Calculated properties

crystal; space group; functional; result
orthorhombic Ca4PdAs2; Cmmm; r2SCAN+rVV10; "crystal density 3.26 g/cc; signed distance to the hull of all other phases (positive above) 284 meV per atom; cohesive energy (E_coh) 3.66 eV/atom; density of states at the Fermi energy 0.11 per eV per atom"
Ca3GeN; Pm-3m; PBEsol; "crystal density 3.20 g/cc; density of states at the Fermi energy 0.86 per eV per atom"